Simulation summary

According to r²SCAN-D4//ωB97X-D3(BJ), the gas-phase dissociative ionization e⁻ + AsH2(iPr) → AsH2⁺ + iPr + 2 e⁻ (remark: not checked against measurements) has a thermochemical threshold energy at 0 K of 11.87 eV.

According to r²SCAN, GaN (gallium(III) nitride) (space group P63mc, #186) (wurtzite structure, in uniaxial strain normal to (0001), lateral lattice held) has a true tensile stress (at 15% tensile strain) of 32.2 GPa.